{"formula": "scrutinyite-type tin dioxide", "case": "(001)-oriented surface, 5.3 Å thick layer", "xc": "r2SCAN", "CBM depth below vacuum [eV]": 6.2, "experiment": "SnO2 (P42/mnm): electron affinity = 4.3 eV"}
{"formula": "VCr", "sg": "Pm-3m, #221", "xc": "r2SCAN", "atomic volume [A^3/atom]": 12}
{"formula": "boron nitride", "sg": "Fmm2, #42", "case": "two-dimensional crystal, layer number N = 1", "xc": "HSE06@PBE", "CBM depth below vacuum [eV]": 1.0, "experiment": "BN (cubic, F-43m): electron affinity = -0.3 eV"}
{"formula": "L10 PdHg", "case": "gallium replacing mercury, site fraction 1/16", "xc": "PBE", "density of states within about 0.4 eV of the Fermi energy [states/eV per atom]": 0.336}
{"formula": "Ti2TaMo3", "sg": "Cmmm, #65", "case": "(010)-oriented surface, 9.2 Å thick layer", "xc": "PBEsol", "avg. NN distance r_NN [Å]": 2.667, "slab thickness between the outermost nuclei [Å]": 6.939, "closest atom–atom distance [Å]": 2.649}
{"formula": "Rb2MoAgCl6", "sg": "Fm-3m, #225", "case": "sulfur replacing chlorine, site fraction 1/18", "xc": "PBE", "net spin magnetic moment per cell [μ_B]": 8, "maximum local spin moment [μ_B]": 2.857}
{"formula": "ScInCS", "sg": "P3m1, #156", "case": "neutral vacant indium site, simulation box of 36 atoms", "xc": "r2SCAN", "net spin magnetic moment per cell [μ_B]": 1, "maximum local spin moment [μ_B]": 0.125}
{"formula": "Ga2TeS", "case": "sheet", "xc": "r2SCAN", "frequency of the highest optical mode at Γ in the computed cell [1/cm]": 319.0}
{"formula": "4H-silicon carbide", "sg": "P6_3mc, #186", "case": "neutral interstitial silicon, in the carbon-rich limit, using a cell of 32 atoms", "xc": "PBE", "E_form [eV]": 10.0}
{"formula": "TiMoPt2Ni2", "sg": "Cm", "case": "(010) surface, 4.1 Å film", "xc": "LDA", "density of states within about 0.2 eV of the Fermi energy [states/eV per atom]": 1.221}
{"formula": "Au3Y3Se4S2", "sg": "R3, #146", "xc": "r2SCAN", "polycrystalline transverse sound velocity [km/s]": 1.480, "elastic-constant Debye temperature T_D [K]": 167.1}
{"formula": "Ge3SSeTe", "sg": "Cm, #8", "case": "(010)-oriented surface, 6.0 Å thick layer", "xc": "RPBE", "remark": "doubtful: it includes the strain energy of another functional's geometry", "surface formation energy [J/m2]": 0.2}
{"formula": "fcc ruthenium", "case": "(111)-oriented surface, 8.7 Å thick layer", "xc": "PBEsol", "density of states within about 0.2 eV of the Fermi energy [states/eV per atom]": 1.571}
{"formula": "ordered In0.5Ga0.5P", "sg": "Cm, #8", "xc": "PET-MAD-S 1.6 (machine-learned potential)", "bulk modulus B [GPa]": 71}
{"formula": "Re2Cr", "sg": "P-3m1, #164", "case": "(0001)-oriented surface, 19.7 Å thick layer", "xc": "PBEsol", "remark": "doubtful", "vacuum work function [eV]": 5.1}
{"formula": "SnGe7Se5S3", "sg": "Pm", "xc": "rev-vdW-DF2", "formation energy from the elements [eV atom⁻¹]": -0.3}
{"formula": "osbornite (titanium nitride)", "case": "oxygen replacing nitrogen, site fraction 1/16", "xc": "r2SCAN", "remark": "doubtful: it includes the strain energy of another functional's geometry", "substitution energy [eV]": -1.6}
{"formula": "TiVSi4", "sg": "F222, #22", "case": "(110)-oriented surface, 8.1 Å thick layer", "xc": "PBE", "remark": "doubtful: it includes the strain energy of another functional's geometry", "surface formation energy [J/m2]": 2.3}
{"formula": "ordered In0.5Ga0.5Se", "sg": "R3m, #160", "xc": "PBE+D3(BJ)", "harmonic mean of the directional hole effective masses [m_e]": 0.121}
{"formula": "defect chalcopyrite CdIn2Te4", "sg": "I-4", "case": "neutral Cd interstitial, 35-atom cell", "xc": "PBEsol", "calculated largest spacing between adjacent energy levels near the Fermi level [eV]": 0.608, "calculated E_LUMO − E_HOMO [eV]": 0.000, "experiment": "undoped CdIn2Te4 (I-4): band gap = 1.15 eV (indirect)"}
{"formula": "SnPt2S6", "sg": "C2/m, #12", "case": "two-dimensional crystal, 2-layer", "xc": "r2SCAN+rVV10", "CBM depth below vacuum [eV]": 4.9}
{"formula": "TiZrC2", "sg": "P4/mmm", "case": "(110) surface, 15.9 Å film", "xc": "PET-OMAD-S (machine-learned potential)", "surface formation energy [J/m2]": 1.7}
{"formula": "bismuth bromide", "sg": "C2/m, #12", "xc": "LDA", "calculated minimum direct band gap [eV]": 2.512}
{"formula": "RbKS3", "sg": "Cmc2_1, #36", "xc": "PET-OMAD-S (machine-learned potential)", "formation energy from the elements [eV atom⁻¹]": -0.8}
{"formula": "Ca2WN2", "sg": "C2/m", "case": "(010) surface, 10.3 Å film", "xc": "RPBE", "density of states within about 0.2 eV of the Fermi energy [states/eV per atom]": 0.454}
{"formula": "tantalum pentoxide", "sg": "Pmmn, #59", "case": "(010)-oriented surface, 6.5 Å thick layer", "xc": "PBEsol", "surface formation energy [J/m2]": 0.8}
{"formula": "AlBP2", "case": "two-dimensional crystal", "xc": "PBEsol", "CBM depth below vacuum [eV]": 3.7}
{"formula": "zirconium germanate", "sg": "I4_1/a, #88", "case": "(001)-oriented surface, 8.0 Å thick layer", "xc": "PBE", "ionization energy [eV]": 7.5}
{"formula": "In3GaSe3S", "sg": "Cm, #8", "case": "two-dimensional crystal, 2-layer", "xc": "r2SCAN+D4", "electron effective mass [m_e]": 0.20}
{"formula": "niobium pentoxide", "sg": "P2_1/m, #11", "xc": "revTPSS", "calculated minimum direct band gap [eV]": 2.915, "experiment": "Nb2O5 (orthorhombic, Pbam): band gap = 3.5 eV"}
{"formula": "Ta2NbWC4", "sg": "P3m1, #156", "case": "neutral vacant tungsten site, simulation box of 32 atoms", "xc": "PBEsol", "density of states within about 0.4 eV of the Fermi energy [states/eV per atom]": 0.267}
{"formula": "Bi2O2Se", "sg": "I4/mmm", "case": "neutral Bi vacancy, 25-atom cell, from the pure elements", "xc": "PW91", "remark": "doubtful: it includes the strain energy of another functional's geometry", "E_form [eV]": 4.1}